We ran r2SCAN+rVV10 on the (001) surface of Cu2BeSnTe4 (space group I-42m) and found that its surface energy is 0.52 J m⁻².
When a 1T-molybdenum disulfide(20-21) slab is calculated with r2SCAN+rVV10 (remark: perhaps lowered by a distortion), the surface energy is 0.38 J m⁻².
We ran DFT (r2SCAN) on the (101) surface of Li5MgIn2 (space group I4/mmm) and found that its surface energy is 0.61 J m⁻².
When a D022-TiGa3(0 0 1) slab is calculated with DFT (r2SCAN), the surface energy is 1.55 J m⁻².
We ran DFT (r2SCAN) on the (211) surface of Ta4GeB (space group P4/mcc) and found that its surface energy is 2.88 J m⁻².
We ran DFT (r2SCAN) on the (1 0 1) facet of strontium pyroniobate (Sr2Nb2O7) (space group P-1) and found that its surface energy is 0.68 J m⁻².
We ran DFT (r2SCAN) on the (10-13) surface of CaAuP (space group P63/mmc) and found that its surface energy is 0.89 J m⁻².
When the (20-1) surface of Rh3Te4 (space group C2/m) is calculated with r2SCAN+rVV10, the surface energy is 0.52 J m⁻².